First-principles data

CdMnTe2 in Cm (+1.2% uniaxial strain along [010]) was studied in DFT (PBEsol), where its net moment equals 0.0 μB per atom. Within DFT (PBE), FeLaO₃ in No. 160 is found to have a net moment of 0.0 μB per atom. When FeLaO3 (orthorhombic perovskite, Pnma) is measured, the saturation moment per atom is 0.0088 μB (single crystal, in a saturating field, weak ferromagnetic moment of canted antiferromagnet).